Computed values

With HSE06 on r²SCAN+rVV10 geometries, we obtain for polar orthorhombic (Pca21) HfO2 with La on 6.25% of the cation sites and H on 3.12% of the anion sites (zero stress, single Hf30La2O62H2 SQS, homogeneous polarization switching via the tetragonal phase) (remark: not checked against measurements; the tetragonal structure is distorted) a ferroelectric switching barrier of 78.0 meV per formula unit.

With r²SCAN+rVV10, we obtain for wurtzite AlN with Be on 4.17% of the cation sites and Ti on 4.17% of the cation sites (stress-free, one quasi-random Al44Be2Ti2N48 cell, uniform polarization reversal through the layered hexagonal structure) (remark: not checked against measurements) a ferroelectric switching barrier of 196.0 meV per formula unit, an end-point energy difference of the switching path (final minus initial) at fixed dopant arrangement of -0.1 meV per formula unit and a half the switched polarization along c of 134.1 μC cm⁻².

With r²SCAN, we obtain for vacancy-compensated Lu-doped Pca2₁ ZrO2, Lu on 6.25% of cation sites and vacancies on 1.56% of O sites ((111) thin film, in-plane biaxial strain +2%, one Zr30Lu2O63 quasirandom supercell, homogeneous ferroelectric switching along the polar/spacer layer-exchange path) (remark: not checked against measurements) a ferroelectric switching barrier of 15.5 meV per formula unit, an end-point energy difference of the switching path (final minus initial) at fixed dopant arrangement of 5.8 meV per formula unit and a half the switched polarization along c of 39.2 μC cm⁻².

With HSE06 on r²SCAN+rVV10 geometries, we obtain for vacancy-compensated Tb-doped Pca2₁ ZrO2, Tb on 6.25% of cation sites and vacancies on 1.56% of O sites (stress-free, single Zr30Tb2O63 special quasirandom structure, lowest-barrier path found without constraints for polarization reversal in 32 formula units) (remark: not checked against measurements) a ferroelectric switching barrier of 16.0 meV per formula unit.

Calculations on wurtzite BeO with Mg on 41.7% of the cation sites (stress-free, one quasi-random Be28Mg20O48 cell, uniform polarization reversal through the layered hexagonal structure) with HSE06 on r²SCAN+rVV10 geometries (remark: not checked against measurements) yield a ferroelectric switching barrier of 164.3 meV per formula unit.

With r²SCAN, we obtain for polar orthorhombic (Pca21) Hf0.5Zr0.5O2 with La on 6.25% of the cation sites and Ta on 6.25% of the cation sites ((001) film at 0% biaxial strain, one quasi-random Hf14Zr14La2Ta2O64 cell, uniform polarization reversal through the tetragonal structure) (remark: not checked against measurements; probably an upper bound) a ferroelectric switching barrier of 41.7 meV per formula unit.

Calculations on vacancy-compensated Zn-doped Pca2₁ Hf0.5Zr0.5O2, Zn on 3.12% of cation sites and vacancies on 1.56% of O sites ((001) thin film, in-plane biaxial strain -2%, one Zr16Hf15ZnO63 quasirandom supercell, homogeneous ferroelectric switching along the polar/spacer layer-exchange path) with GGA-PBEsol (remark: not checked against measurements) yield a ferroelectric switching barrier of 59.9 meV per formula unit, an end-point energy difference of the switching path (final minus initial) at fixed dopant arrangement of 24.3 meV per formula unit and a half the switched polarization along c of 56.8 μC cm⁻².

With LDA, we obtain for Li and P co-doped wurtzite AlN (8.33% and 8.33% of cation sites, respectively) (fully relaxed, one Al40Li4P4N48 SQS, uniform switching through the layered hexagonal (P6_3/mmc) structure) (remark: not checked against measurements) a ferroelectric switching barrier of 121.9 meV per formula unit, an end-point energy difference of the switching path (final minus initial) at fixed dopant arrangement of 10.0 meV per formula unit and a half the switched polarization along c of 135.4 μC cm⁻².

Calculations on polar orthorhombic (Pca21) HfO2 with La on 6.25% of the cation sites and compensating vacancies on 1.56% of the O sites, with the dopants filling adjacent cation planes in turn, normal to the polar phase's b axis (stress-free, Hf30La2O63 cell, uniform polarization reversal with the polar and spacer layers swapping roles) with r²SCAN (remark: not checked against measurements; another path to the same state is lower) yield a ferroelectric switching barrier of 69.4 meV per formula unit.

Calculations on Zn,Mo-codoped polar orthorhombic ZrO2 (Pca2₁) with 6.25% Zn and 6.25% Mo on the cation sites (zero stress, single Zr28Zn2Mo2O64 SQS, homogeneous polarization switching via the tetragonal phase) with HSE06 on r²SCAN+rVV10 geometries (remark: not checked against measurements; probably an upper bound; the tetragonal structure is distorted) yield a ferroelectric switching barrier of 9.1 meV per formula unit.

With r²SCAN, we obtain for vacancy-compensated Gd-doped Pca2₁ HfO2, Gd on 12.5% of cation sites and vacancies on 3.12% of O sites (ε = -2% (biaxial), (111) film, Hf28Gd4O62 SQS supercell, uniform P reversal, oxygen moving across the cation planes via a Pbcm structure) (remark: not checked against measurements) a ferroelectric switching barrier of 188.4 meV per formula unit, an end-point energy difference of the switching path (final minus initial) at fixed dopant arrangement of 29.1 meV per formula unit and a half the switched polarization along c of 72.2 μC cm⁻².

Calculations on polar orthorhombic (Pca21) ZrO2 with uncompensated vacancies on 1.56% of the O sites ((001) film at 0% biaxial strain, Zr32O63 cell, uniform polarization reversal with oxygen crossing the cation planes, through Pbcm) with r²SCAN+rVV10 (remark: not checked against measurements) yield a ferroelectric switching barrier of 121.4 meV per formula unit, an end-point energy difference of the switching path (final minus initial) at fixed dopant arrangement of 0.0 meV per formula unit and a half the switched polarization along c of 65.4 μC cm⁻².